{"compound": "P-doped silica glass (PSG, atomic P/Si = 1/8, Si32P4O74 supercell)", "system": "reaction P=O + H2 → P(H)-OH of one molecule with one P=O bond, at one 1.45 Å bond picked for a low transition state, with the attacked P bonded to 4 O, and the double bond's O to 1 P, before the molecule comes", "method": "r2SCAN+rVV10", "remark": "the glass is a bond-switching model", "Bader charge of the attacked P [e]": 3.78, "Bader charge of the double bond's O [e]": -1.47}